Crystal, System, Theory, Remark, Calculated change in the band gap (undoped host with as many electrons in jellium) [eV]
ZnTe (F-43m) with Cl on 6.25% of the Te sites (1.1×10²¹ cm⁻³), "periodic array of neutral dopants, at the undoped r2SCAN+rVV10 lattice, no spin-orbit coupling", TASK on r2SCAN geometries, the same calculation in HSE06 missed its lab check, -0.040